First-principles data

* Bi3Sb in Cm: DFT (PBE) shortest interatomic distance d_min 3.029 Å
* monoclinic CrTi3N4 in C2/m: DFT (PBEsol) shortest interatomic distance d_min 2.027 Å
* monoclinic ordered GeS0.5Te0.5 in Cm: DFT (PBEsol) shortest interatomic distance d_min 2.500 Å
* monoclinic VCr2As2I2 in C2/m: DFT (PBEsol) shortest interatomic distance d_min 2.442 Å
* monoclinic ordered Ge0.5Si0.5O2 in P21: DFT (PBE) shortest interatomic distance d_min 1.615 Å
* VMoNi4 in C2/m: DFT (PBE) shortest interatomic distance d_min 2.530 Å
* monoclinic Cd2Ba3As4 in C2/m: DFT (PBE) shortest interatomic distance d_min 2.523 Å
* monoclinic AlIn2Sc3N6 in C2/m: DFT (PBE) shortest interatomic distance d_min 2.141 Å
* monoclinic Al3Cu4 in C2/m: DFT (PBEsol) shortest interatomic distance d_min 2.496 Å
* monoclinic ordered TiSi0.5Ge0.5 in C2/m: DFT (PBEsol) shortest interatomic distance d_min 2.592 Å
* thortveitite-type In2Si2O7: DFT (PBEsol) shortest interatomic distance d_min 1.619 Å
* monoclinic NaBS2 in P21/c: DFT (PBEsol) shortest interatomic distance d_min 1.785 Å
* 3R-InCuO2 (10-10) surface, 5.8-Å-thick slab: DFT (PBE) (remark: doubtful) shortest interatomic distance d_min 1.761 Å
* BaNi2As2 in C2/m: DFT (PBE) shortest interatomic distance d_min 2.351 Å
* monoclinic ordered Zr0.25Ti0.75N in C2/m: DFT (PBEsol) shortest interatomic distance d_min 2.059 Å
* monoclinic ordered Ta0.5Nb0.5P in Pc: DFT (PBEsol) shortest interatomic distance d_min 2.510 Å
* monoclinic CoRuSi2 in P21: DFT (PBEsol) shortest interatomic distance d_min 2.312 Å
* monoclinic Mo2TiS4 in C2/m: r2SCAN meta-GGA shortest interatomic distance d_min 2.365 Å
* monoclinic NaSb in P21/c: r2SCAN meta-GGA shortest interatomic distance d_min 2.858 Å
* monoclinic MgAuCa6 in C2/m: DFT (PBE) shortest interatomic distance d_min 2.978 Å
* monoclinic In4Au in C2/m: DFT (PBEsol) shortest interatomic distance d_min 2.801 Å
* monoclinic MgSr2B2O6 in C2/m: DFT (PBE) shortest interatomic distance d_min 1.380 Å
* KO4Br in I41/a, (001) surface, 6.5 Å film: DFT (PBEsol) (remark: doubtful) shortest interatomic distance d_min 1.650 Å
* Pt2Ni3 in C2/m: DFT (PBEsol) shortest interatomic distance d_min 2.530 Å
* monoclinic Zn6TeS2Se3 in C2: DFT (PBEsol) shortest interatomic distance d_min 2.332 Å
* monoclinic Ge3STe2 in Cm: DFT (PBEsol) shortest interatomic distance d_min 2.497 Å
* thortveitite-type Cd2As2O7 in C2/m: DFT (PBE) shortest interatomic distance d_min 1.714 Å
* monoclinic ordered In0.5Ga0.25Al0.25N in Cm: DFT (PBE) shortest interatomic distance d_min 1.935 Å
* monoclinic Al2B2N3P in Cm: DFT (PBEsol) shortest interatomic distance d_min 1.479 Å
* monoclinic ordered Zr0.5Ti0.5O2 in C2/m: DFT (PBEsol) shortest interatomic distance d_min 1.758 Å
* monoclinic CrMoSi2 in P21: DFT (PBEsol) shortest interatomic distance d_min 2.318 Å
* monoclinic Al3YN4 in Cm: DFT (PBE) shortest interatomic distance d_min 1.871 Å